Computed values

B3LYP-D4/C-PCM gives the second transition state in the aqueous cleavage of the Si-N bond of Si(OH)3-NHSiH3 (a cluster model of silicon nitride) by OH⁻ (3 further explicit waters, etchant at 1 mol/L, associative path; at this point: H transfer) a Si–N distance to the leaving group of 1.929 angstrom and a magnitude of the unstable-mode frequency of 1078 cm⁻¹. ωB97M-V//ωB97X-D3(BJ) gives gaseous SiF2(OPh) (name: difluoro(phenoxo)silicon) (remark: not checked against measurements) an adiabatic electron affinity (AEA) of 2.56 eV. r2SCAN+rVV10 predicts that nickel-doped ZrO₂ in the polar Pca2_1 phase, Ni on 3.12% of cation sites with compensating V_O on 1.56% of O sites (zero external stress, single Zr₃₁NiO₆₃ SQS cell, lowest-lying free (unconstrained) switching path found, 32-f.u. cell) (remark: not checked against measurements; its saddle is one of uniform reversal) has an activation barrier for ferroelectric switching of 31.3 meV per formula unit. B2GP-PLYP-D3(BJ)//ωB97X-D3(BJ) predicts that the gas-phase dissociative electron attachment e⁻ + AlCl2(OMe) → AlCl2⁻ + OCH3 (remark: not checked against measurements) has a thermodynamic threshold (T = 0 K) of 2.60 eV. PBE0-D3(BJ)//ωB97X-D3(BJ) gives the gas-phase dissociation BH2(iPr) → BH(iPr) + H (remark: not checked against measurements) an energy required to break the bond at T = 0 K of 4.26 eV. ωB97M-V/SMD//B3LYP-D4 with 12 explicit outer waters plus a DLPNO-CCSD(T) correction found without them gives the aqueous-phase ligand exchange equilibrium [Y(H₂O)₈]³⁺ + NH₃ ⇄ [Y(NH₃)(H₂O)₇]³⁺ + H₂O (remark: the same calculation in ωB97M-V/SMD missed its lab check; the method's mean absolute error on like measurements is 2.3 log units) a log10 of the stability constant at 25 °C of 2.3. HSE06 on r2SCAN+rVV10 geometries predicts that HfO₂ (polar orthorhombic, No. 29) doped with Sc and Nb on 6.25% and 6.25% of the cation sites respectively (σ = 0, Hf₂₈Sc₂Nb₂O₆₄ SQS (one configuration), homogeneous P reversal through P4_2/nmc) has a calculated band gap (at the transition state) of 4.86 eV. harmonic transition-state theory on r2SCAN+rVV10//rev-vdW-DF2 gives the surface reaction Al(CH₃CH(CH₂)CH₃)2F(ads) → Al(CH₃CH(CH₂)CH₃)F(ads) + CH₃CH(CH₂)CH₃(ads) on NiAl(110) with mixed Al/Ni termination (remark: the same calculation in rev-vdW-DF2 missed its lab check on barriers) a log10(k_f/s⁻¹) at 200 °C of 8.8, a log10(k_f/s⁻¹) at 300 °C of 9.4, a log10(k_f/s⁻¹) at 400 °C of 9.9, a log10 of the backward rate constant in site⁻¹ s⁻¹ at 300 °C and unit coverages of 9.9 and a log10 of the reaction probability per gas-surface collision at 300 °C of 0.0. RPBE//rev-vdW-DF2 predicts that the elementary step Ti(NH)Cl* → Ti(NH)* + Cl* at the N/Ti-terminated (100) surface of TiN has an energy barrier for the surface reaction from the adsorbed initial state of 1.45 eV. RPBE//r2SCAN+rVV10 predicts that the etch step (*N)3Si(NH2) + HF(g) + NH3(g) → (*N)2SiF(NH2) + *NH + NH3(g) (HF breaking the Si-N back bond, with NH3 as the proton's relay) on Si₃N₄ (amorphous, surface NH₂: 4.3 nm⁻², surface NH: 4.3 nm⁻²) (reaction site: Si, initial bonds to N: 1.72, 1.75, 1.77 and 1.77 Å, bond broken: 1.77 Å, cell area: 1.16 nm²) (remark: not checked against measurements; its edge-sharing tetrahedra may be unusually reactive; one patch of a glass that a learned potential made; one site of one small amorphous model; the surface is metastable, as it has a lower form) has a ΣE(isolated products) − ΣE(isolated reactants) of -0.61 eV, a final-state energy relative to the separated reactants (products still adsorbed) of -0.65 eV and an E_des of the gaseous product of 0.04 eV. r2SCAN + Boltzmann transport with a constant mean free path predicts that Ba₅Ga₅Sn [P6̄m2, No. 187] (r2SCAN-relaxed structure) (remark: not checked against measurements) has a relative resistivity change in a transverse magnetic field (orbital effect, averaged over three axes, B times mean free path of 100 T nm) of 1.5 %, a relative resistivity change in a transverse magnetic field (orbital effect, averaged over three axes, B times mean free path of 1000 T nm) of 42 %, a three-axis-averaged longitudinal orbital magnetoresistance at Bλ = 100 T·nm of 0.56 % and a three-axis-averaged longitudinal orbital magnetoresistance at Bλ = 1000 T·nm of 9.8 %. HSE06 on r2SCAN geometries gives an O atom (bonded to 1 In, 1 Ga and 1 Zn; 2.92 Å from the defect) at an O vacancy holding one H (charge -1; as H on metal; the missing O was bonded to 2 In and 1 Zn; nearest metals In at 1.9 Å, Zn at 2.2 Å, In at 2.2 Å, Ga at 3.3 Å and Ga at 3.6 Å) in InGaZnO₄ in the amorphous state (remark: such values missed their lab check; a learned potential made the glass; it may ionize in a larger cell; metals trap two of the electrons, and in HSE06 such forms are almost never as stable as charge +1; includes a lasting rearrangement of the glass) a C_Q(¹⁷O) of 5.70 MHz. PBE0-D3(BJ) predicts that the gas-phase reaction Co(OAc)3 → Co(OAc)2 + OAc (remark: not checked against measurements; the functionals disagree widely) has a DH_298 (bond dissociation enthalpy) of 188.6 kJ/mol and a reaction entropy at 298 K and 1 bar of 235 J/(mol K). ωB97X-D3(BJ) predicts that the gas-phase abstraction Ru(EtCp)(dmpd) + H → Ru(CH3C(CH2)CHC(CH2)CH2)(EtCp) + H2 (dmpd: 2,4-dimethylpentadienyl) has a reacting C-H bond length in reactant 1 of 1.10 angstrom, a Mayer bond order in reactant 1 of the C–H bond involved in the reaction of 0.96, a Hirshfeld atomic charge on ruthenium in reactant 1 of 0.34 e and a C Hirshfeld charge (reaction site, first reactant) of -0.11 e. rev-vdW-DF2 on r2SCAN+rVV10 geometries gives one In atom on free-standing graphene with a single C vacancy, at 6% biaxial tension (remark: not checked against measurements) a trans-sheet penetration energy barrier measured from the as-landed position of 0.54 eV. DD-PBE0 on HSE06 geometries predicts that Vac_O in ferroelectric orthorhombic hafnium oxide (charge -1, spin 1/2, on the O site with 4 Hf at a mean 2.18 Å, about C1 symmetry, nucleus: Hf with 6 O at 2.10 to 2.22 Å, 3.31 Å from the atom with the most spin) (remark: the electron may be partly the host's own) has a site spin magnetisation (Voronoi-cell integration) of 0.172 electrons. PBE0-D3(BJ)//ωB97X-D3(BJ) gives the gas-phase dissociative electron attachment e⁻ + GeH2(NHMe2) → GeH(NHMe2)⁻ (as loosely held pieces) + H (remark: not checked against measurements) a thermodynamic threshold (T = 0 K) of 2.52 eV. r2SCAN-D4//PBE0-D3(BJ) gives the gas-phase reaction Ir(acac)3 + H2O → Ir(OH)(acac)2 + Hacac (acac: acetylacetonato) (remark: not checked against measurements) a ΔH(298 K) of reaction of 165.8 kJ/mol. optB88-vdW//r2SCAN+rVV10 gives tetraisopropoxohafnium adsorbed on a full inhibitor layer of (dimethylamino)trimethylsilane (bound by SiMe3(NMe2) + H* → SiC3H9* + C2H7N; 2.8 per nm²), less one molecule per cell, on amorphous SiO2 with 4.1 OH per nm² (1.45 nm² cell) (remark: not checked against measurements; crowded by its periodic images; one patch of a glass that a learned potential made; the slab has a lower form) an adsorption energy of the intact molecule, negative when bound of -1.28 eV. optB88-vdW//r2SCAN+rVV10 gives the reaction O-H* + MoCl5 → O-MoCl4* + HCl at a full inhibitor layer of phenol (bound by phenol + OH* → C6H5O* + H2O; 3.6 per nm²) on amorphous Al₂O₃ with 7.2 OH/nm² (1.11 nm² supercell) (remark: not checked against measurements; one patch of a glass that a learned potential made; the slab has a lower form) a ΔE_r for forming the adsorbed products from the non-interacting reactants of 1.19 eV and a ΔE_r for non-interacting reactants going to non-interacting products of -0.27 eV. RPBE//rev-vdW-DF2 gives an adlayer of CO on Mo(321) (1.11 nm² cell) an average adsorption energy per adsorbate at a coverage of 0.9 nm⁻² (negative if bound) of -1.59 eV, an average adsorption energy per adsorbate at a coverage of 5.4 nm⁻² (negative if bound) of -1.56 eV, an average adsorption energy per adsorbate at a coverage of 7.2 nm⁻² (negative if bound) of -1.42 eV, an average adsorption energy per adsorbate at a coverage of 9.0 nm⁻² (negative if bound) of -1.33 eV, an average adsorption energy per adsorbate at a coverage of 10.8 nm⁻² (negative if bound) of -1.22 eV and an average adsorption energy per adsorbate at a coverage of 14.4 nm⁻² (negative if bound) of -1.02 eV. r2SCAN-D4//ωB97X-D3(BJ) gives the gas-phase dissociative electron attachment e⁻ + Co(OAc)2 → Co(OAc)⁻ (rearranged) + OAc (remark: not checked against measurements) a thermodynamic threshold (T = 0 K) of 3.36 eV. ωB97M-V/C-PCM//B3LYP-D4 predicts that the wet-etch step in which aqueous F⁻ breaks the Si-H bond on silicon (modeled as the cluster SiH(SiH₃)₂-H) (2 extra explicit H2O, [etchant] = 1 M, associative pathway) (remark: this method missed its lab check; the change with temperature is unreliable) has a common logarithm of the transition-state theory (TST) rate per bond per second in 1 molar etchant at 80 °C of -5.5. r2SCAN-D4/SMD//B3LYP-D4 with no outer waters gives the aqueous conversion of [Zr(O2)(OH)2(H2O)2] (roughly trigonal prismatic, singlet, ligand bound by 2 O) to [Zr(HO2)(OH)3(H2O)2] (octahedral, singlet, ligand bound by 1 O, protonated at O) (balanced by liquid water; ligand, in any protonation state: peroxide) (remark: not checked against measurements) a standard free energy change ΔG° at 25 °C of 17.6 kJ/mol.